DFT results

## monoclinic KNiO2 (C2/m)
r²SCAN+U results
bulk elastic modulus: 41 GPa

## trigonal N4Nb5 (P31m)
r²SCAN+rVV10 results
mean atomic volume: 11.7 Å³ per atom